Computed values

Q: What does DFT-HSE06 give for the Tb-Pd-Al compound TbPdAl5 (space group No. 123)?
A: The net magnetization is 0.9 μ_B/atom.